RPBE//r2SCAN+rVV10 run on NiCl2(10-14) with one added NiCl2 unit, reaction Ni* + 2 Cl* + 2 HI(g) → NiI2(g) + 2 HCl(g) at the added Ni atom (originally bonded to 4 Cl), 1.44 nm² cell (remark: r2SCAN+rVV10 missed its lab check on which materials etch; a lower magnetic state may exist; its electronic state is in doubt) finished: overall ΔE per removed atom = -0.34 eV
r2SCAN with half a core hole run on a-InZnO (In:Zn = 2:1), O atom (neighbours Zn at 1.92 Å (which has 4 O), Zn at 2.02 Å (5 O), In at 2.15 Å (5 O), In at 2.23 Å (6 O)), quenched sample no. 7, free of defects, convolved with a 1 eV broadening function, energies calibrated on the observed peak of ZnO (remark: such values missed their lab check; a learned potential made the glass) finished: O K-edge XAS peak position (5th of 6 peaks) = 543.8 eV, O K-edge XAS peak position (6th of 6 peaks) = 547.4 eV
transition-state theory on HSE06-D3(BJ)//r2SCAN+rVV10 run on β-phase Si3N4 (0001) surface functionalized with OH at 6.0 groups/nm² and NH at 6.0 groups/nm², etch step (*N)2Si(OH)2 + H2O(g) → (*N)Si(OH)3 + *NH (H2O breaking the Si-N back bond; once the site has reacted with 1 H2O; the site also has a dative bond to *NH2), lateral cell size: 1.50 nm² (remark: r2SCAN+rVV10 missed its lab check on barriers; a higher saddle may lie on the way; includes the relief of any strain from the step before; the surface is metastable, as it has a lower form) finished: log10 reaction rate (s⁻¹ per free site, from gas, 1 Torr, 250 °C) = -4.2, log10 reaction rate (s⁻¹ per free site, from gas, 1 Torr, 600 °C) = -1.8, base-10 logarithm of the first-order rate constant in s⁻¹ for reaction of the adsorbed reactant at 25 °C = -9.1, base-10 logarithm of the first-order rate constant in s⁻¹ for reaction of the adsorbed reactant at 250 °C = 0.1, base-10 logarithm of the first-order rate constant in s⁻¹ for reaction of the adsorbed reactant at 600 °C = 5.0
HSE06 run on baddeleyite-type HfO2, pair made of Y substituting for Hf and an O vacancy defect, O sublattice position coordinated by 3 Hf atoms, mean separation 2.08 Å, total spin magnetization 0 μB (charge state -1), 1 μB (charge state -2) (remark: the pair isn't bound at some charges) finished: offset ΔQ of the potential energy curve minima for charge states -1 and -2 = 2.04 amu^½ Å, maximum atomic displacement between charge states -1 and -2 = 0.12 Å
optB86b-vdW on r2SCAN geometries run on Mo3Al (Pm-3n), Cu migration by the vacancy mechanism, on Mo's site, paired with a vacancy of Mo (remark: not checked against measurements; an upper bound; activation energies built on it missed their lab check) finished: diffusion barrier along [010] = 3.05 eV, upper limit on the migration energy for diffusion in all three dimensions = 3.19 eV, highest saddle-point energy for solute jumps, relative to the most stable solute–vacancy pair = 1.70 eV
HSE06 on r2SCAN geometries run on amorphous 2:1:3 indium-gallium-zinc oxide, O atom (bonded to 1 In and 3 Zn; 2.73 Å from the defect) at an O vacancy holding two H (charge +2; as one H on metal and a hydroxyl; the missing O was bonded to 3 In and 1 Zn; nearest metals In at 2.1 Å, In at 2.1 Å, Zn at 2.5 Å, In at 2.6 Å and Zn at 3.2 Å) (remark: such values missed their lab check; a learned potential made the glass) finished: ¹⁷O quadrupolar coupling constant C_Q = -0.81 MHz
HSE06 run on cubic CdTe, native Te interstitial, M_tot = 0 μ_B at q = +2, M_tot = 1 μ_B at q = +1 (remark: the same atoms are lower as another defect; one vibration describes it poorly; such barriers missed their lab check, and real ones can be far lower) finished: classical thermal barrier for hole capture from the 1D configuration-coordinate model, starting charge state +1 = 0.43 eV
rev-vdW-DF2//r2SCAN+rVV10 run on initially unpassivated, dimerized silicon (100) in the buckled p(2×2) structure, after adsorbing 8.5 iodine atoms per nm², removal of one surface atom as SiI3(g), in-plane supercell area: 1.18 nm2 (remark: not checked against measurements; a rebuilt layer, which a real surface needn't reach; an upper bound) finished: lowest removal energy found among the sites, with any ligands supplied by the surface = 1.44 eV
PBEsol on r2SCAN geometries run on reconstructed variant of OH-bearing amorphous SiO2, one impact of a neutral 25 eV Ar atom, at normal incidence, lateral offsets 1.06 Å from O (2.2 Å down from the top) and 1.50 Å from Si (2.4 Å down from the top), surface at 0 K, at F_max on the projectile (remark: not checked against measurements; one trajectory, not a mean; a learned potential made the glass) finished: potential energy referenced to the undisturbed surface and a distant projectile = 7.13 eV
rev-vdW-DF2 with HSE06 band edges run on In4AsP3 (P-43m), interstitial Li, an ordered alloy, with the pure elements as reservoirs (remark: a lower state may be missing; not checked against measurements) finished: formation energy with the Fermi level at midgap = -0.89 eV, stable charge state q at midgap EF = 1 e
BEEF-vdW on rev-vdW-DF2 geometries run on bare Ru(0001) surface, ordered monolayer of the carboxylic acid C7H5F9O2 (R-COOH → RCOO* + ½ H2, R = 1H,1H,2H,2H-perfluorohexyl), molecular coverage 3.17 nm⁻², 2 per periodic cell (remark: this kind of calculation missed its lab check; such changes were mostly too negative) finished: WF shift vs. uncoated substrate = 0.72 eV
transition-state theory on RPBE//r2SCAN+rVV10 run on otherwise clean AlN(10-10), reaction Zn(C2H5)2(g) + NH2* → NH(ZnC2H5)* + C2H6(g) (exchange with a surface group; the two bonds swap partners) at a surface Al atom, a neighbouring N bears H, 1.23 nm² cell (remark: not checked against measurements; a barrierless path may exist; a higher saddle may lie on the way; a lower path may exist; the saddle covers only a later part of the step) finished: log10 reaction rate (s⁻¹ per free site, from the gas, 1 Torr, 1350 °C) = -0.3, log10 reaction rate (s⁻¹ per free site, from the gas, 1 Torr, 1600 °C) = -0.3, log₁₀ k from the initial state at 1100 °C, with k in s⁻¹ = 9.3, log₁₀ k from the initial state at 1350 °C, with k in s⁻¹ = 9.8, log₁₀ k from the initial state at 1600 °C, with k in s⁻¹ = 10.2
r2SCAN run on amorphous Ga-Zn oxide (Ga:Zn = 2:1), Ga atom (neighbours O at 1.82, 1.86 and 1.91 Å; H at 1.61 Å; nearest metal Ga at 3.06 Å; 1.61 Å from the defect) at an O vacancy with one H 3.6 Å away (charge -1; as H on metal; the missing O was bonded to 2 Ga and 1 Zn; the metals nearest to the vacant site are Ga at 1.5 Å, Ga at 1.6 Å, Zn at 2.1 Å, Ga at 3.2 Å and Ga at 3.2 Å) (remark: such values missed their lab check; a learned potential made the glass; metals trap two of the electrons; includes a lasting rearrangement of the glass) finished: nuclear quadrupole coupling constant C_Q of ⁷¹Ga = -13.0 MHz, quadrupole asymmetry parameter η = 0.50
DD-PBE0 on HSE06 geometries run on α-Al2O3, pair made of Ga substituting for Al and interstitial H, charge 0, spin 1/2, about C3 symmetry, nucleus: O with 3 Al at 1.85 to 1.95 Å, 1 Ga at 1.93 Å and 1 H at 2.07 Å, 2.07 Å from the atom with the most spin, mean of 3 alike (remark: this charge is never the stable one) finished: isotropic ¹⁷O HFCC = -42.9 MHz, electron–nuclear dipolar coupling constant T for ¹⁷O (A∥ = A_iso + 2T) = -11.3 MHz, quadrupolar coupling constant χ of oxygen-17 = 2.62 MHz, net unpaired spin inside the atomic Voronoi polyhedron = 0.060 electrons
PBEsol run on a 6-atom Sn cluster on Ag(111), unreacted with the surface (remark: the same calculation in r2SCAN+rVV10 missed its lab check) finished: flat-lying to heaped or upright conversion energy = 0.41 eV
rev-vdW-DF2 run on CH2CHCH2-precovered Ir(211) (1.8 CH2CHCH2 per nm²) with adsorbed CH3, periodic surface cell of 1.09 square nanometres finished: shortest adsorbate-to-substrate C–Ir bond distance = 2.10 Å, shortest adsorbate-to-substrate H–Ir bond distance = 1.90 Å, longest C-H bond length in the adsorbate = 1.18 Å